DFT results

We ran optB86b-vdW on double-layer HfSe<sub>2</sub> with a 180° interlayer rotation and atomic planes stacked AbC CbA from bottom to top (strain: +4% biaxial, stacking order: bottom → top, anions: uppercase) (remark: not checked against measurements; sensitive to the choice of valence shells) and found that its ΔE vs. AbC AcB stacking is 70.73 meV per unit cell and its interlayer distance between facing atomic planes is 3.661 Å.

We ran HSE06-D3(BJ) on r2SCAN+rVV10 geometries on double-layer SnSe<sub>2</sub> with a 180° interlayer rotation and atomic planes stacked AbC CbA from bottom to top (strain: +4% biaxial, stacking order: bottom → top, anions: uppercase) (remark: not checked against measurements; sensitive to the layer spacing, which this method didn't relax) and found that its ΔE vs. AbC AcB stacking is 177.54 meV per unit cell.

We ran optB86b-vdW on double-layer PtS<sub>2</sub> with a 180° interlayer rotation and atomic planes stacked AbC CbA from bottom to top (strain: +4% biaxial, stacking order: bottom → top, anions: uppercase) (remark: not checked against measurements; sensitive to the choice of valence shells) and found that its ΔE vs. AbC AcB stacking is 133.90 meV per unit cell and its interlayer distance between facing atomic planes is 3.623 Å.

When double-layer HfS<sub>2</sub> with a 180° interlayer rotation and atomic planes stacked AbC CbA from bottom to top (stacking notation starts at the bottom, capitals mark anions) is calculated with rev-vdW-DF2 (remark: not checked against measurements; sensitive to the choice of valence shells), the ΔE vs. AbC AcB stacking is 59.33 meV per unit cell and the interlayer distance between facing atomic planes is 3.492 Å.

We ran rev-vdW-DF2 on an antiparallel bilayer of SnS2 midway between AbC AcB and AbC BaC stacking (at +2% biaxial strain, sites lettered from the bottom, anions in capitals) (remark: not checked against measurements; sensitive to the choice of valence shells) and found that its ΔE vs. AbC AcB stacking is 22.35 meV per unit cell and its interlayer distance between facing atomic planes is 3.038 Å.

When an antiparallel PtSe<sub>2</sub> bilayer at the midpoint of the sliding path from AbC AcB to AbC BaC (strain: +4% biaxial, stacking order: bottom → top, anions: uppercase) is calculated with r2SCAN+rVV10 (remark: not checked against measurements), the ΔE vs. AbC AcB stacking is 31.25 meV per unit cell and the interlayer distance between facing atomic planes is 2.970 Å.